Simulation summary

Sr3Nb2As4 (R-3m)
functional: DFT (r2SCAN)
theoretical density: 5.00 g/cc
decomposition energy (negative if stable): 301 meV per atom
cohesive energy Ec: 4.11 eV per atom
N(EF): 0.63 per eV per atom

Ba2BiSbO6 (R-3)
functional: DFT (r2SCAN)
theoretical density: 7.41 g/cc
decomposition energy (negative if stable): -42 meV per atom
cohesive energy Ec: 4.83 eV per atom

La2YTi2N6 (I4/mmm)
functional: DFT (r2SCAN)
theoretical density: 5.94 g/cc
decomposition energy (negative if stable): 38 meV per atom
cohesive energy Ec: 6.21 eV per atom
N(EF): 0.26 per eV per atom

Tl2InTaS5 (C2/m)
functional: DFT (r2SCAN)
theoretical density: 6.20 g/cc
decomposition energy (negative if stable): 46 meV per atom
cohesive energy Ec: 4.06 eV per atom